crystal & space group & system & functional & result \\
\hline
NiCo2Fe2 & R3m & - & MACE-MPA-0 (machine-learned potential) & formation energy from the elements 0.0 eV/atom \\
(110) Cu3AgRu2 surface & Amm2 & 4.4 Å film & HSE06 & electronic DOS in a window of about ±0.2 eV centered on the Fermi energy 0.475 states/eV per atom \\